clean tungsten (110) surface, reaction HfCp(NMe2)3 → C11H22HfN3* + H* (by C-H scission; HfCp(NMe2)3 = (cyclopentadienyl)tris(dimethylamido)hafnium) at a full inhibitor layer of aniline (bound by aniline → C6H6N* + ½ H2; 2.7 per nm²), 1.48 nm² surface unit cell | rev-vdW-DF2//r2SCAN+rVV10 (remark: not checked against measurements; a product has no bond to the surface, and might desorb) | energy change of reaction from isolated reactants to adsorbed products: 0.05 eV
Mo(110), with half a layer of O in threefold hollows (2×1), reaction Ru(tmm)(CO)3 → RuC6H6O2* + CO* (Ru(tmm)(CO)3 = tricarbonyl(trimethylenemethane)ruthenium) at a full inhibitor layer of (dimethylamino)trimethylsilane (bound by SiMe3(NMe2) → SiC3H9* + C2H6N*; 1.1 per nm²), less one molecule per cell,, 1.82 nm² cell | r2SCAN+rVV10 (remark: not checked against measurements) | energy change of reaction from isolated reactants to adsorbed products: -0.86 eV
Mo native oxide, modeled as a-MoO3 with 4.1 OH/nm², reaction O-[C4H12NSi]* + Hf(NMe2)4 → O-Hf(NMe2)3* + [C4H12NSi]NMe2 (Hf(NMe2)4 = tetrakis(dimethylamido)hafnium) at a full inhibitor layer of bis(dimethylamino)dimethylsilane (bound by SiMe2(NMe2)2 + H* → SiC4H12N* + C2H7N; 2.0 per nm²), less one molecule per cell,, 1.46 nm² surface unit cell | HSE06-D3(BJ)//r2SCAN+rVV10 (remark: not checked against measurements; its electronic state is in doubt; may be too low, as electrons probably enter the slab's coarsely sampled conduction band; one patch of a glass that a learned potential made) | energy change of reaction from isolated reactants to adsorbed products: -1.09 eV
β-Si3N4(0001) with 6.0 OH and 6.0 NH per nm², carrying the product of O-H* + Mo(C6H6)2 → O-Mo(C6H6)(C6H6·H)*, reaction Mo(C6H6)(C6H6·H)* + H2 → MoH(C6H6)(C6H6·H)* + H* (with that H on an atom that held the fragment), 1.50 nm² surface unit cell | rev-vdW-DF2//r2SCAN+rVV10 (remark: not checked against measurements; a product has no bond to the surface, and might desorb; other bonds change too; the slab has a lower form) | energy change of reaction from isolated reactants to adsorbed products: -0.44 eV
non-crystalline HfO2 with 6.7 surface OH groups per square nanometer, reaction O-H* + Y(MeCp)3 → O-Y(MeCp)2* + MeCpH (Y(MeCp)3 = tris(methylcyclopentadienyl)yttrium) at a full inhibitor layer of butanethiol (bound by BuSH + OH* → C4H9S* + H2O; 3.3 per nm²), 1.19 nm² surface unit cell | optB88-vdW//r2SCAN+rVV10 (remark: not checked against measurements; a surface atom is drawn up, over an unknown barrier; one patch of a glass that a learned potential made; the separated products may be too high) | reaction energy between isolated reactants and isolated products: -0.09 eV
clean TiSi2(001) with the C54 structure, reaction C5H13O2Si* + H2 → C5H14O2Si + H* at a full inhibitor layer of trimethoxy(propyl)silane (bound by Si(nPr)(OMe)3 → SiC5H13O2* + CH3O*; 1.3 per nm²), 1.57 nm² surface unit cell | rev-vdW-DF2//r2SCAN+rVV10 (remark: r2SCAN+rVV10 missed its lab check on layers' densities and losses; the slab has a lower form) | energy change of reaction from isolated reactants to adsorbed products: 0.33 eV | reaction energy between isolated reactants and isolated products: 1.86 eV | reaction energy for desorption of the gaseous product: 1.54 eV
TiN(111), with a full layer of O in the places of the next N, and H on one O in three, reaction Ru(C6H6)(chd) → C12H13Ru* + H* (by C-H scission; Ru(C6H6)(chd) = (benzene)(1,3-cyclohexadiene)ruthenium), 0.93 nm² cell | rev-vdW-DF2//r2SCAN+rVV10 (remark: not checked against measurements; other bonds change too) | energy change of reaction from isolated reactants to adsorbed products: 1.07 eV
bare Cu(111), reaction AlHMe2 → AlHMe* + Me* (AlHMe2 = hydridodimethylaluminium) at a full inhibitor layer of butanethiol (bound by BuSH → C4H9S* + ½ H2; 6.1 per nm²), 1.48 nm² cell | r2SCAN+rVV10 (remark: not checked against measurements; the inhibitors move aside, over an unknown barrier) | energy change of reaction from isolated reactants to adsorbed products: 0.72 eV
clean ruthenium (0001) surface, reaction HfCl4 → HfCl3* + Cl* at a full inhibitor layer of imidazole (bound by imidazole → C3H3N2* + ½ H2; 4.4 per nm²), 1.57 nm² surface unit cell | rev-vdW-DF2//r2SCAN+rVV10 (remark: not checked against measurements; the inhibitors move aside, over an unknown barrier) | energy change of reaction from isolated reactants to adsorbed products: -1.00 eV
Si(100)-2×1 fully covered by H–Si–Si–NH2 dimers with the same orientation along the row, reaction [C4H9S]* + MoCl5 → Cl* + [C4H9S]MoCl4 at a full inhibitor layer of butanethiol (bound by BuSH + NH2* → C4H9S* + NH3; 3.4 per nm²), 1.18 nm² surface unit cell | HSE06-D3(BJ)//r2SCAN+rVV10 (remark: not checked against measurements) | energy change of reaction from isolated reactants to adsorbed products: -1.15 eV | reaction energy between isolated reactants and isolated products: -0.33 eV
Cu2O(100) with 5.6 bridging OH per nm² (a model of copper's native oxide), carrying the product of O-H* + RuCpEt(CO)2 → O-RuEt(CO)2* + CpH, reaction RuEt(CO)2* + H2 → RuH(CO)2* + C2H6, 1.43 nm² surface unit cell | HSE06-D3(BJ)//r2SCAN+rVV10 (remark: not checked against measurements; its electronic state is in doubt; the path was followed in a higher electronic state; the precursor's own reaction is doubtful) | energy change of reaction from isolated reactants to adsorbed products: 0.11 eV | reaction energy for desorption of the gaseous product: 0.36 eV
hydroxylated α-cristobalite SiO2(101) (4.9 single silanols/nm²), reaction O-H* + HfCp(NMe2)3 → O-Hf(NMe2)3* + CpH (with further changes of bonds; HfCp(NMe2)3 = (cyclopentadienyl)tris(dimethylamido)hafnium), 1.63 nm² surface unit cell | rev-vdW-DF2//r2SCAN+rVV10 (remark: not checked against measurements; other bonds change too) | reaction energy between isolated reactants and isolated products: -1.93 eV
amorphous Al2O3 with 7.2 OH per nm², carrying the product of O-H* + CoCp(CO)2 → O-Co(CO)2* + CpH, reaction Co(CO)2* + H2 → Co(CO)(H2)* + CO (with the co-reactant's H-H bond parted), 1.11 nm² cell | ωB97M-V//r2SCAN+rVV10 (remark: not checked against measurements; one patch of a glass that a learned potential made; the slab has a lower form) | reaction energy between isolated reactants and isolated products: 1.03 eV
distorted bare cubic TaN(100) surface, reaction Hf(NMe2)4 → C8H23HfN4* + H* (by C-H scission, on the surface's metal atoms; Hf(NMe2)4 = tetrakis(dimethylamido)hafnium) at a full inhibitor layer of aniline (bound by aniline → C6H6N* + ½ H2; 3.9 per nm²), 1.54 nm² surface unit cell | r2SCAN+rVV10 (remark: not checked against measurements; a product has no bond to the surface, and might desorb; its electronic state is in doubt; the ideal slab's distortion is peculiar to this cell) | energy change of reaction from isolated reactants to adsorbed products: -0.29 eV
4H-SiC(0001), with one H on each top Si atom, reaction Si-H* + Hf(NEtMe)4 → Si-NEtMe* + HfH(NEtMe)3 (Hf(NEtMe)4 = tetrakis(ethylmethylamido)hafnium), 1.56 nm² cell | r2SCAN+rVV10 (remark: not checked against measurements; on the hexagonally stacked one of this polytype's two terraces; the gaseous product is hardly bound there) | energy change of reaction from isolated reactants to adsorbed products: 1.73 eV
Co native oxide surface model: wurtzite CoO(0001), 5.7 OH/nm², all bridging, reaction HfCl4 → HfCl3* + Cl* at a full inhibitor layer of butylphosphonic acid (bound by BuPO3H2 → PC4H10O3* + H*; 2.8 per nm²), less one molecule per cell,, 1.40 nm² surface unit cell | r2SCAN+rVV10 (remark: not checked against measurements; in the adsorbed product the ligand only bridges to the surface) | energy change of reaction from isolated reactants to adsorbed products: -2.66 eV
hydroxylated monoclinic ZrO2(-111), with 4.5 bridging OH per nm², carrying the product of O-H* + Ru(EtCp)(NC4H4) → O-Ru(EtCp)* + pyrrole, reaction Ru(EtCp)* + H2 → RuH(EtCp)* + H* (with that H on an atom that held the fragment), 1.33 nm² cell | HSE06-D3(BJ)//r2SCAN+rVV10 (remark: not checked against measurements; the precursor's own reaction is doubtful) | energy change of reaction from isolated reactants to adsorbed products: -1.07 eV
clean rhodium (111) surface, reaction MoOCl4 → MoCl4* + O*, 0.99 nm² surface unit cell | r2SCAN+rVV10 (remark: not checked against measurements; r2SCAN+rVV10's magnetism here may be an artefact) | reaction energy with the products still adsorbed and the surface annealed, referenced to the separated reactants: -3.69 eV
Ge(100)-2×1:H, with a single H on every dimer atom, reaction Ge-H* + MoOCl4 → Ge-Cl* + MoHOCl3, 1.28 nm² surface unit cell | r2SCAN+rVV10 (remark: not checked against measurements) | energy change of reaction from isolated reactants to adsorbed products: -0.48 eV | reaction energy between isolated reactants and isolated products: -0.07 eV | reaction energy for desorption of the gaseous product: 0.41 eV
Si0.5Ge0.5(100) terminated with OH on the Si atom and H on the Ge atom of every dimer, on alternate sides of the row, reaction Ge-H* + Ru(EtCp)2 → Ge-Ru(EtCp)* + EtCpH (Ru(EtCp)2 = bis(ethylcyclopentadienyl)ruthenium), 1.22 nm² surface unit cell | rev-vdW-DF2//r2SCAN+rVV10 (remark: not checked against measurements; one random arrangement of the alloy) | energy change of reaction from isolated reactants to adsorbed products: -0.21 eV | reaction energy between isolated reactants and isolated products: 1.48 eV | reaction energy for desorption of the gaseous product: 1.70 eV
clean iridium (111) surface, reaction C4H9S* → C4H8 + SH* at a full inhibitor layer of butanethiol (bound by BuSH → C4H9S* + ½ H2; 5.7 per nm²), 1.59 nm² surface unit cell | rev-vdW-DF2//r2SCAN+rVV10 (remark: r2SCAN+rVV10 missed its lab check on layers' densities and losses) | reaction energy to the adsorbed products: 0.84 eV | ΔE_rxn to the separated products: 1.28 eV | reaction energy for desorption of the gaseous product: 0.44 eV